A C atom (bonded to 1 H at 1.10 Å and 3 Si at 1.90 to 2.15 Å; 2.2 Å from the defect's centre; 0.9 Å into the amorphous SiO2 from the interface at the Si face (0001) of 4H-SiC) at an O vacancy (charge +1; spin moment 1 μB; 2.0 Å into the amorphous SiO2 from the interface at the Si face (0001) of 4H-SiC) in a stack of nitrogen-containing SiO<sub>2</sub> on the ±(0001) surfaces of 4H-SiC was studied in PBEsol ΔSCF on HSE06 geometries (remark: atoms' shifts narrowly missed their lab check; one small model of the interface; the mean of any spin-split line; atoms move off their sites; the carrier is trapped on other atoms nearby; includes this model's interface dipole), where its C 1s binding energy shift with respect to the average in the interior of defect-free 4H-SiC equals 0.73 eV.
A C atom (bonded to 3 H and C) of intact adsorbed Pt(MeCp)Me3 on bare Ru(0001) (coverage 0.99 per nm²) was studied in PBEsol ΔSCF on r2SCAN+rVV10 geometries (remark: not checked against measurements; partly dissociated, with a bond stretched by over 18%; at best metastable, as a reacted form is lower), where its core-level C 1s binding-energy shift (relative to C bonded to 3 H and C in gaseous Pt(MeCp)Me3, after adding the adsorbate-free surface's work function) equals -1.05 eV.